Computed values

Task: estimate the HSE06@PBE result for Ge1 N4 Si2 in P2₁/m (under biaxial strain of +1.5% in the (001) plane).
Answer: calculated energy band gap 5.02 eV

Task: estimate the PBE0 result for rubidium tin bromide (RbSnBr₃) in Pm3̄m (biaxially strained by +1% in the (111) plane, cell otherwise fixed).
Answer: calculated energy band gap 2.20 eV